CaMgSn2O6 in R3, No. 146, temperature: 300, carriers: electrons, doping: 19 | AMSET in r2SCAN with spin-orbit coupling | μn at 300 K from AMSET 156 cm2/V·s | AMSET-predicted Seebeck coefficient α at 300 K for 10¹⁹ cm⁻³ electron doping -139 μV/K | AMSET-calculated power factor (PF) at 300 K, maximised over electron concentration 3.6 μW/(cm K²)
ZnScGaO4 in R3m, No. 160, temperature: 300, carriers: electrons, doping: 19 | AMSET in r2SCAN | μn at 300 K from AMSET 149 cm2/V·s | AMSET-predicted Seebeck coefficient α at 300 K for 10¹⁹ cm⁻³ electron doping -138 μV/K | AMSET-calculated power factor (PF) at 300 K, maximised over electron concentration 3.7 μW/(cm K²)
MgGeTeO6 in P312, temperature: 300, carriers: electrons, doping: 19 | AMSET in r2SCAN with spin-orbit coupling | μn at 300 K from AMSET 124 cm2/V·s | AMSET-predicted Seebeck coefficient α at 300 K for 10¹⁹ cm⁻³ electron doping -152 μV/K | AMSET-calculated power factor (PF) at 300 K, maximised over electron concentration 3.4 μW/(cm K²)
KGaSbH in Pmn2_1, No. 31, temperature: 300, bands: hse06, carriers: electrons, doping: 19 | AMSET (r2SCAN's bands fitted to HSE06's, with spin-orbit coupling) | μn at 300 K from AMSET 145 cm2/V·s | μe (AMSET, 300 K, second-best axis) 38 cm2/V·s | fraction of electron scattering due to polar phonons in the pure crystal at 300 K 87 % | polar optical phonon scattering rate of electrons in the pure crystal at 300 K 39.8 per ps | electron drift mobility μ computed using AMSET at a carrier density of 10¹⁹ cm⁻³ and 300 K 135 cm2/V·s | electrical conductivity at an electron concentration of 10¹⁹ cm⁻³ and 300 K (AMSET) 216 S/cm